Simulation summary

Within PBE+D3(BJ), Ga4TeSe2S [R3m] is found to have an a-axis lattice constant of 3.814 Å, a unit-cell parameter c of 47.47 Å, a calculated density of 4.968 g/cm³, a mean nearest-neighbor separation of 2.466 Å, a smallest first-neighbour distance of sulfur of 2.413 Å and a maximum distance from S to its first-shell neighbors of 2.413 Å.